{"compound": "AlInO8V2", "space_group": "C2/m, no. 12", "method": "PBEsol", "energy of formation [eV per atom]": -2.41}
{"compound": "As4Co3CuLa2", "space_group": "P-4m2, no. 115", "method": "PBEsol", "energy of formation [eV per atom]": -0.79}
{"compound": "AgCuSSe2Si", "space_group": "P2_1, no. 4", "method": "MS0", "remark": "doubtful: it includes the strain energy of another functional's geometry", "energy of formation [eV per atom]": -0.26}
{"compound": "CoMoNi2", "space_group": "Cmcm, no. 63", "method": "OFR2", "remark": "doubtful: it includes the strain energy of another functional's geometry", "energy of formation [eV per atom]": -0.05}
{"compound": "Ag7Rh", "space_group": "Fm-3m, no. 225", "method": "LDA", "energy of formation [eV per atom]": 0.10}
{"compound": "Cu2O2ScSeTeY", "space_group": "Imm2, no. 44", "method": "MS0", "remark": "doubtful: it includes the strain energy of another functional's geometry", "energy of formation [eV per atom]": -1.93}
{"compound": "SrLaSi4", "space_group": "I-4m2", "method": "PBEsol", "energy of formation [eV per atom]": -0.59}
{"compound": "Bi2HfO5SSr", "space_group": "P1, no. 1", "method": "PBEsol", "energy of formation [eV per atom]": -2.12}
{"compound": "Co2GaNb2Sb", "space_group": "I-42d, no. 122", "method": "r2SCAN", "energy of formation [eV per atom]": -0.41}
{"compound": "Cs2InBiI6", "space_group": "R3", "method": "LDA", "remark": "doubtful", "energy of formation [eV per atom]": -1.25}
{"compound": "alpha-magnesium sesquicarbide", "method": "HSE06", "energy of formation [eV per atom]": 0.12, "experiment": "formation enthalpy = 79.5 kJ/mol (298 K)"}
{"compound": "Al5AsGaP5", "space_group": "R3, no. 146", "method": "r2SCAN", "energy of formation [eV per atom]": -0.68}
{"compound": "S2Sc3", "space_group": "R-3m, no. 166", "method": "optB86b-vdW", "remark": "doubtful: it includes the strain energy of another functional's geometry", "energy of formation [eV per atom]": -1.66}
{"compound": "GaTiZn", "space_group": "P-6m2, no. 187", "method": "r2SCAN", "energy of formation [eV per atom]": -0.39}
{"compound": "Co4Ga3Zn", "space_group": "R-3m, no. 166", "method": "PET-OMat-S (machine-learned potential)", "energy of formation [eV per atom]": -0.23}
{"compound": "Al3Co2Cu4Ti", "space_group": "Amm2, no. 38", "method": "MACE-MPA-0 (machine-learned potential)", "energy of formation [eV per atom]": -0.36}
{"compound": "At2Cl2Cs2Pb", "space_group": "I4/mmm, no. 139", "method": "r2SCAN", "energy of formation [eV per atom]": -1.70}
{"compound": "VCoGe", "space_group": "Pnma", "method": "r2SCAN+rVV10", "energy of formation [eV per atom]": -0.27}
{"compound": "Hg3InGa2Te3I3", "space_group": "P31m", "method": "MACE-MPA-0+D3(BJ) (machine-learned potential)", "energy of formation [eV per atom]": -0.41}
{"compound": "InPd8", "space_group": "I4/mmm, no. 139", "method": "BEEF-vdW", "remark": "doubtful: it includes the strain energy of another functional's geometry", "energy of formation [eV per atom]": -0.19}
{"compound": "Au2CNRh2Sr4", "space_group": "I4/mmm, no. 139", "method": "r2SCAN", "energy of formation [eV per atom]": -0.62}
{"compound": "Br7I5Pb4Sr2", "space_group": "Pm, no. 6", "method": "HSE06", "remark": "doubtful: it includes the strain energy of another functional's geometry", "energy of formation [eV per atom]": -1.35}
{"compound": "HfIn4O12Sn2", "space_group": "P1, no. 1", "method": "WC", "remark": "doubtful: it includes the strain energy of another functional's geometry", "energy of formation [eV per atom]": -1.95}
{"compound": "In5O9Y", "space_group": "Cm, no. 8", "method": "TM", "remark": "doubtful: it includes the strain energy of another functional's geometry", "energy of formation [eV per atom]": -2.01}